L12 FePd₃, migration of the palladium vacancy, path: the easiest / r²SCAN on a learned potential's paths / activation energy for migration: 0.87 eV
ordered ferroelectric Hf₀.₅Zr₀.₅O₂ [Pc, #7], Sbᵢ diffusion, +5 charge state / HSE06 (remark: The r2SCAN search in the smaller supercell gave a path whose top lies 0.3 eV above this path's highest saddle in that same cell; In r2SCAN the search met a form with two or more host atoms on other elements' sites, 2.4 eV under the path's top) / (0 1 0) in-plane migration barrier: 2.84 eV
Mo₅As₄ (molybdenum arsenide) [I4/m, #87], Moᵢ diffusion, path: the easiest / r²SCAN on a learned potential's paths / activation energy for migration: 0.72 eV
rutile O₂Sn [P4₂/mnm, #136], Naᵢ diffusion, +1 charge state / r2SCAN / barrier to migration in the [0 0 1] direction: 0.26 eV / upper-bound migration barrier for 3D percolation: 2.71 eV
β-N₄Si₃, Brᵢ diffusion, +1 charge state / CCSD(T) embedded in RPA+ (remark: this method missed its lab check) / ΔE_m ([0 0 1] direction): 0.37 eV
polar orthorhombic HfO₂ [Pca2₁, #29], Coᵢ diffusion, +3 charge state / HSE06 (remark: At the highest saddle the closed shell isn't the lowest electronic state; If the spin changes on the way, to 4 unpaired electrons, the barrier in r2SCAN could be as low as 2.86 eV; If the spin changes on the way, to 4 unpaired electrons, the barrier in HSE06 could be as low as 2.84 eV; If the spin changes on the way, to 2 unpaired electrons, the barrier in r2SCAN in the smaller cell could be as low as 3.11 eV) / barrier to migration in the [0 0 1] direction: 3.80 eV
AlB₂ (aluminum boride) [P6/mmm, #191], Bᵢ diffusion, path: the easiest / r²SCAN on a learned potential's paths / activation energy for migration: 0.61 eV
zinc-blende SZn, interstitial vanadium diffusion, +2 charge state, unpaired electrons: 3 / RPA+ on r²SCAN's orbitals (remark: By the program's test, r2SCAN's top is a crossing of two electronic states, and not a smooth saddle; this method missed its lab check) / three-dimensional diffusion barrier: 1.66 eV
bixbyite O₃Y₂ [Ia3̄, #206], Auᵢ diffusion, +1 charge state / HSE06 / three-dimensional migration energy: 0.70 eV
rock-salt MgO, Auᵢ diffusion, -1 charge state / RPA+ on HSE06's orbitals (remark: this method missed its lab check) / three-dimensional diffusion barrier: 0.94 eV
BeO [P63mc], In migration by the vacancy mechanism, wurtzite, on Be's site, paired with a vacancy of Be, charge -1 / r2SCAN / (0 0 1) in-plane migration barrier: 2.14 eV / upper-bound migration barrier for 3D percolation: 2.37 eV
zircon-type HfO₄Si, Cuᵢ diffusion, +1 charge state / HSE06 (remark: this method missed its lab check) / ΔE_m ([0 0 1] direction): 0.05 eV
orthorhombic F₃Y, migration of the yttrium vacancy, -3 charge state / HSE06 (remark: In 64 sites r2SCAN's value is 2.99 eV, so it may not be converged with the cell's size; r2SCAN's value in the smaller cell, where this and the later corrections are taken, differs from the larger cell's by 0.21 eV; not checked against measurements) / migration barrier for the second-shortest hop (3.85 Å): 2.64 eV
C [Fd-3m], Sn migration by the vacancy mechanism, diamond-cubic, on C's site, paired with a vacancy of C, charge -2 / r2SCAN (remark: r2SCAN's barrier changed by -0.90 eV from the smaller supercell to the larger, so it may not be converged in the cell's size) / three-dimensional migration energy: 9.92 eV / highest solute-jump saddle-point energy E_sp: 9.92 eV
WS2 [P63/mmc], Sn migration by the interstitial mechanism, bulk 2H, charge +2 / HSE06 (remark: r2SCAN's barrier changed by -0.31 eV from the smaller supercell to the larger, so it may not be converged in the cell's size) / (0 0 1) in-plane migration barrier: 1.36 eV
Ca₂MnO₄ (calcium manganese oxide) [I4₁/acd, #142], migration of the calcium vacancy, ion charge: 2, path: the easiest / HSE06 on a learned potential's paths / activation energy for migration: 1.60 eV